First-principles data

Q: What does transition-state theory on optB88-vdW//r2SCAN+rVV10 give for bis(cyclopentadienyl)ruthenium adsorbed on a full inhibitor layer of trimethoxy(propyl)silane (bound by Si(nPr)(OMe)3 + H* → SiC5H13O2* + CH4O; 2.8 per nm²) on amorphous SiO2 with 4.1 OH per nm² (1.45 nm² cell, gas at 10 Pa) (remark: not checked against measurements; one patch of a glass that a learned potential made; the slab has a lower form; with estimated vibrations)?
A: The log10 of the equilibrium fractional coverage by the intact molecule, ignoring reactions (250 °C) is -6.5.

Task: estimate the transition-state theory on r2SCAN+rVV10 result for (1,3-cyclohexadiene)(p-cymene)ruthenium adsorbed on amorphous Si3N4 with surface densities of 4.3 NH2 and 4.3 NH per nm² (1.16 nm² cell, gas at 10 Pa) (remark: not checked against measurements; one patch of a glass that a learned potential made; the slab has a lower form).
Answer: log10 of the equilibrium fractional coverage by the intact molecule, ignoring reactions (250 °C) -5.3